First-principles data

## chalcopyrite InGaSb₂
r²SCAN+rVV10 with the gap of HSE06, with independent particles results
film extinction coefficient at 365 nm: 1.88
film n at 365 nm: 3.94

## Pb5TeS4 (I4/m), (001) surface
DFT-r2SCAN results
ionisation energy: 4.71 eV

## thionyl fluoride (No. 8), (11-2) slab
r²SCAN+rVV10 results
remark: perhaps lowered by a distortion
surface energy γ: 0.42 J/m2

## MoPt₂ (No. 71)
DFT-r2SCAN results
mass density: 17.81 g/cm³
formation energy with respect to competing phases: -70 meV per atom
atomization energy per atom: 6.05 eV/atom
DOS at EF: 0.60 per eV per atom

## HfOSe (No. 198)
HSE06, on the structure from r²SCAN+rVV10 results
HSE06 electronic dielectric constant: 7.20

## Cu₂NiGeO₄ (No. 10)
r²SCAN+U results
magnetic moment per atom: 0.00 Bohr magnetons per atom

## Ge₂Te₃ (No. 1)
r²SCAN+rVV10 results
magnetic moment per atom: 0.00 Bohr magnetons per atom

## Li₁₀Au₃Ge₃Te₂ (No. 160), wavelength: 633, thickness: 10
r²SCAN, from the optical spectrum results
plasma frequency ωp of the free electrons: 3.55 eV

## Al2S3 (I41/amd)
r²SCANh results
mass density: 2.69 g/cm³
measured: Al2S3 (wurtzite, P63mc): density 2.55 g/cm³

## Sc₃As₂S (No. 194)
DFT-r2SCAN results
incompressibility: 94 GPa

## BaAu₂SnTe₄ (No. 23)
DFT-HSE06 results
theoretical E_gap: 0.67 eV

## RbCdAlTe₃ (No. 15)
DFT-HSE06 results
theoretical Eg (direct): 2.52 eV
mass density: 4.50 g/cm³

## TlMnO₂ (No. 2)
DFT-r2SCAN results
incompressibility: 28 GPa

## NdAc₃Be₄O₁₀ (No. 1), (110) slab
DFT-r2SCAN results
surface energy γ: 1.13 J/m2

## barium diselenide (No. 20), temperature: 600, bands: hse06, carriers: electrons, doping: 19
strained cells' levels (r²SCAN, without spin-orbit coupling) results
conduction-band deformation potential: 1.5 eV

## Cr₃Re₂C₄ (No. 160)
DFT-r2SCAN results
shear elastic modulus: 257 GPa
Young's modulus of elasticity: 626 GPa

## pyrite iridium ditelluride, (100) slab
r²SCAN+rVV10 results
surface energy γ: 0.63 J/m2

## YZr2N3 (I4/mmm)
linear response in PBEsol results
electron-phonon coupling constant λ: 0.59

## Nb₃O₅F₄ (No. 1)
r²SCAN+rVV10 results
current spin polarisation (positive for majority spin): 17 %
root-mean-square band velocity at EF: 3.76 10⁵ m/s
minimum directional plasma frequency: 2.18 eV
ρλ: 26.8 10⁻¹⁶ Ω m²
ρ × λ (best axis): 21.8 10⁻¹⁶ Ω m²
worst-axis ρλ product: 35.7 10⁻¹⁶ Ω m²

## AsS₂ (No. 164), spin-orbit: if heavy
isotropic Eliashberg theory in r²SCAN results
isotropic Eliashberg Tc (r2SCAN, SOC-corrected where applicable): 7.2 K

## Sr₉Y₂O₁₂ (No. 65)
r²SCAN+rVV10 results
magnetic moment per atom: 0.00 Bohr magnetons per atom

## ZnBeSeS (No. 160)
r²SCAN+rVV10 results
mass density: 4.23 g/cm³
formation energy with respect to competing phases: 64 meV per atom
atomization energy per atom: 3.81 eV/atom

## BiGaTe₂ (No. 166)
HSE06+D3 results
theoretical Eg (direct): 0.21 eV
mass density: 7.66 g/cm³
formation energy with respect to competing phases: 81 meV per atom

## LaMg2VN4 (P3121)
DFT-r2SCAN results
shear elastic modulus: 66 GPa
Young's modulus of elasticity: 167 GPa